DFT results

At the PBEsol level, ScWAs₂ (P6̄m2) (at 7.5 GPa) shows a cell volume per atom of 17.2 Å³/atom.